At the mBEEF level, tetragonal YTi2Al4 (space group I4/mmm, #139) shows a density of states within about 0.2 eV of the Fermi level of 0.844 states/eV per atom.
According to MACE-MPA-0 (machine-learned potential), trigonal CaCu2Se2 (space group P-3m1, #164) (remark: without LO-TO splitting) has a top optical phonon of 190 cm⁻¹.
According to DFT (PBEsol), tetragonal In4BP5 (space group I-4m2, #119) has a volume of 22.2 Å³ per atom.
At the WC level, HfTa4Mo (space group P-1) shows a density of states within about 0.4 eV of the Fermi level of 1.178 states/eV per atom.
According to DFT (PBEsol), rhombohedral TiVMo2O6 (space group R3, #146) ((0001)-plane biaxial strain: +3.6%, cell clamped out of plane) (remark: doubtful: it relaxed to a cell whose proportions differ from the given one's by over 8%) has a net moment of 0.10 μB per atom.
According to DFT (r2SCAN), rhombohedral La2Ge2Se (space group R-3m, #166) (sheared by +2.25% between the [0001] and [11-20] axes) has a density of states within about 0.2 eV of the Fermi level of 0.351 states/eV per atom, an energy relative to the unstrained cell of 1.820 meV/atom and a shear stress of 0.996 GPa.
According to HSE06+D3, solid hydrogen peroxide (HO) (under 8 GPa) has a calculated band gap of 7.44 eV.
According to r²SCAN+rVV10, orthorhombic ZrNiSi2 (space group Pmma, #51) (using the ZrTiSi2 cell parameters) has a density of states within about 0.4 eV of the Fermi level of 0.388 states/eV per atom.
According to DFT (PBEsol), TlSbF6 (space group R-3m) (+3% shear strain between [1-100] and [11-20]) has a lowest optical phonon at the zone centre (negative if imaginary) of -31.08 cm⁻¹, a mean electronic relative permittivity of 2.464 and a long-wavelength refractive index (mean over directions) of 1.570.
At the DFT (r2SCAN) level, rhombohedral Mg2Cd3Se5 (space group R-3m, #166) (sheared by +1.8% between the [1-100] and [11-20] axes) shows an energy relative to the unstrained cell of 0.853 meV/atom and a shear stress of 0.689 GPa.
According to DSH, CdZn2In2O6 (space group R3m) (+3% biaxial strain in the (11-20) plane, other dimensions held) has a calculated smallest direct gap of 2.648 eV.
According to rVV10, SnGe3O6 (space group R3) (at 1.5 GPa) has a lowest optical phonon at the zone centre (negative if imaginary) of 123.3 cm⁻¹.